Computed values

At the HSE06 hybrid DFT level, a neutral Au vacancy defect (site 2 of 2) in Au2Ba6PPt in #146 (40-atom cell, from the pure elements) (remark: doubtful: it includes the strain energy of another functional's geometry) shows an E_form of 1.1 eV.

At the optB88-vdW level, Sn incorporated on the Ni sublattice in Ba3NiO4 in #167 (1 in 4) shows a total spin moment ms of the cell of 6 μ_B and a maximum spin magnetic moment on a single atom of 1.259 μ_B.

At the DFT (PBEsol) level, the (010) surface of Sr2Ni2Sn2N in C2/m (8.3 Å film) shows a density of states N(E) averaged over approximately EF ± 0.2 eV of 0.686 states/eV per atom.

According to r²SCAN+rVV10, Ag incorporated on the Mo sublattice in ε-molybdenum trioxide (1 in 8) (remark: doubtful) has a substitution energy of 12.6 eV.

At the HSEsol level, a neutral Zn vacancy defect (next to 1 Ti and 10 Zn) in TiZn6 in #166 (28-atom cell) shows a density of states N(E) averaged over approximately EF ± 0.4 eV of 0.334 states/eV per atom.

At the r²SCAN+D3(BJ) level, a 2D sheet of PtS5SeSn2 in #8 (1 layer) shows a mean nearest-neighbour (NN) spacing of 2.473 angstrom, a vertical distance between the top and bottom atoms of 2.984 angstrom, a cell length a of 3.647 angstrom and a lattice parameter b of 18.84 angstrom.

According to PET-MAD-S 1.6 (machine-learned potential), P incorporated on the Te sublattice (site 1 of 3) in Sn5Te6 in #12 (1 in 18) (remark: doubtful: it includes the strain energy of another functional's geometry) has a substitution energy of 1.0 eV.

At the HSE06 hybrid DFT level, a (10-10)-oriented surface of manganese monogermanide in #191 (7.2 Å film) shows a magnetization M of 1.7 μB per atom.

At the DFT (PBEsol) level, IrRuO4 in P21/c shows an E_f of -1.0 eV/atom.

According to HSE06 hybrid DFT, a neutral Pb vacancy in Pb2GeBr6 in P-31m (27-atom cell) has a theoretical max. energy gap near EF of 2.638 eV and a theoretical energy of the lowest unoccupied state relative to the highest occupied state of 0.000 eV.

At the HISS level, a (1 1 1)-oriented surface of NbW in #227 (11.1 Å film) shows a theoretical band gap of 0.0 eV.

According to HISS, Zr4ZnO2 in P21/m has a density of states N(E) averaged over approximately EF ± 0.4 eV of 0.372 states/eV per atom.

According to r2SCAN meta-GGA, Ti substituting for Hf (next to 4 C and 1 N) in Hf8C4N3 in C2/m (1 in 16) has a substitution energy of 0.2 eV.

According to DFT-LDA, C substituting for B (next to 2 As and 2 Sb) in B5P2As2Sb in Imm2 (1 in 25) (remark: doubtful: it includes the strain energy of another functional's geometry) has a substitution energy of 2.5 eV.

According to PBEsol+DMFT, Sc incorporated on the Pt sublattice in L12 FePt3 in #221 (16.7% Sc) (remark: not the ground state) has a largest screened d-shell local moment in the paramagnetic phase of 2.702 μ_B and a maximum instantaneous local moment of a d shell of 2.862 μ_B.

According to DFT (PBEsol), Mg4ScSe5 in #139 has a V/N of 20 Å^3/atom.

At the DFT (PBEsol) level, a (1 0 0)-oriented surface of CoFe7 in #139 (4.0 Å film) shows a density of states N(E) averaged over approximately EF ± 0.2 eV of 1.111 states/eV per atom, a spin polarisation in the vicinity of the Fermi level of -52.32 % and a maximum spin magnetic moment on a single atom of 2.663 μ_B.

At the r²SCAN+rVV10 level, CuNiO2 in #98 shows a V/N of 10 Å^3/atom.

According to r²SCAN+D3(BJ)-ATM, a neutral Sn vacancy (next to 4 Cu) in Au2Cu3InSn6 in Cm (36-atom cell) has a density of states N(E) averaged over approximately EF ± 0.4 eV of 0.372 states/eV per atom.

At the DFT (PBEsol) level, a neutral Mg vacancy (next to 1 Ca, 5 Mg and 4 Rh) in CaMg8Rh4 in C2/m (26-atom cell, from the pure elements) shows an E_form of 0.9 eV.

According to HSE06 hybrid DFT, a (0 0 1)-oriented surface of FO3SeY in #14 (3.5 Å film) has a theoretical band gap of 6.4 eV.

According to DFT (PBEsol), Cu2O6Pb3Sr in #5 (remark: doubtful: the cells may be in different spin or electronic states, so their differences needn't come from the stated change) has a theoretical band gap of 0.0 eV.

At the DD-r²SCANH level, Ge incorporated on the Bi sublattice (site 1 of 2) in As2BiS4 in #1 (1 in 4) (remark: doubtful) shows a theoretical max. energy gap near EF of 0.896 eV.

At the r2SCAN meta-GGA level, AsGa5InNP4 in #146 shows a theoretical density of 4.748 g/cm3, a mean nearest-neighbour (NN) spacing of 2.213 angstrom, a cell length a of 6.581 angstrom, a c lattice constant of 18.92 angstrom, a mean shortest distance from In to any other atom of 2.240 angstrom and a mean shortest distance from Ga to any other atom of 2.130 angstrom.

At the MACE-MPA-0 (machine-learned potential) level, Au8MoW3 in #44 shows a V/N of 17 Å^3/atom.

According to r2SCAN meta-GGA, Cd substituting for Al (3-fold site) in Ga2AlN2As in P3m1 (1 in 6) has a cell length a of 3.408 angstrom, a c lattice constant of 17.39 angstrom, a doped-site bond distance d_avg, averaged over the 3 nearest neighbours of 2.331 angstrom and a volumetric strain based on volume per atom of 1.784 %.

According to SCAN+rVV10, Ta substituting for W (site 1 of 2) in Ca3WO6 in R-3 (1 in 4) (remark: doubtful: it includes the strain energy of another functional's geometry) has a substitution energy of 0.0 eV.

According to r2SCAN meta-GGA, a (0 0 1)-oriented surface of CMg2Y6 in #12 (5.7 Å film) has a density of states N(E) averaged over approximately EF ± 0.2 eV of 1.659 states/eV per atom.

According to MACE-MPA-0 (machine-learned potential), Ni2PdSn4 in P1 has a polycrystalline transverse sound velocity of 2.127 km/s and a Debye temperature from elastic wave velocities of 264.4 K.

According to MACE-MPA-0 (machine-learned potential), I6KLaLi2 in #146 has a V/N of 40 Å^3/atom.

At the DFT (PBEsol) level, S incorporated on the N sublattice in CNP2V4 in #164 (1 in 4) shows a density of states N(E) averaged over approximately EF ± 0.4 eV of 0.602 states/eV per atom.

According to rMS-RPBEl, Ca substituting for Tl (next to 3 S) in Tl3SCl in C2/m (1 in 18) has a theoretical max. energy gap near EF of 0.495 eV and a theoretical energy of the lowest unoccupied state relative to the highest occupied state of 0.000 eV.